CoNi3 (R-3m) was studied in r2SCAN meta-GGA, where its mass per unit volume equals 9.22 g/cc, its energy relative to competing phases equals 29 meV per atom, its cohesive energy E$_{c}$ equals 4.66 eV per atom and its total DOS at the Fermi energy equals 1.11 per eV per atom.
the Ga1 H2 Ru1 Th1 (10-12) surface (P6$_{3}$/mmc) was studied in RPBE, where its RPBE E$_{ads}$(N$_{2}$, molecular) equals -0.24 eV.
Within an estimate of Ce³⁺'s light (r2SCAN+U ΔSCF and a learned potential's force constants, scaled to measurement), Ba2In2Si3O10S (Pca21) is found to have a predicted energy of the 5d–4f luminescence of Ce³⁺ of 3.58 eV.
Within r2SCAN meta-GGA, CsZnP (P63/mmc) is found to have a net magnetization of 0.00 μ_B/atom.
Within HSE06 hybrid DFT, As3 O12 Sb1 Sr2 (C2/m) is found to have a formation energy of -1.84 eV per atom.
Cl1 In1 S1 (R3m) was studied in r2SCAN+rVV10, where its rigidity modulus equals 12 GPa and its tensile modulus equals 32 GPa.
niobium pentoxide (Nb$_{2}$O$_{5}$) (I-4) was studied in the study of doping limits (r2SCAN, against HSE06's band edges), where its p-type doping limit above the VBM equals 2.10 eV and its E$_{C}$ − E$_{F}$ at the n-type doping limit equals -0.34 eV.
The (10-10) surface of Co5Rh6Ge (P-3m1) was studied in r2SCAN meta-GGA, where its E$_{vac}$ − E$_{F}$ equals 4.72 eV.
Within r2SCAN+rVV10, the (0001) surface of Mg2SnTe3 (P63/mmc) is found to have a specific surface energy of 0.35 J m⁻².
Within r2SCAN+rVV10, Cu1 Hg2 I1 Te2 (Cmc2$_{1}$) is found to have a net magnetization of 0.00 μ_B/atom.
chalcopyrite silver gallium telluride was studied in r2SCAN+rVV10, where its formation energy equals -0.30 eV per atom. Measurements on it find a formation enthalpy of -140.2 kJ/mol.
Ge1 Te4 Zn2 (I-42m) was studied in r2SCAN+rVV10, where its net magnetization equals 0.00 μ_B/atom.
The (021) surface of CuZn23O24 (Cmmm) was studied in r2SCAN meta-GGA, where its specific surface energy equals 0.99 J m⁻².
the C8 Sc3 V6 (2-1-12) surface (P-31m) was studied in r2SCAN meta-GGA, where its E$_{vac}$ − E$_{F}$ equals 3.84 eV.
Within r2SCAN meta-GGA, ScAl3C3 (R3m) is found to have a rigidity modulus of 136 GPa and a tensile modulus of 323 GPa.
Within r2SCAN meta-GGA, the O4 Tl2 Zn1 (100) surface (Fd-3m) (remark: may be polar) is found to have a specific surface energy of 1.01 J m⁻².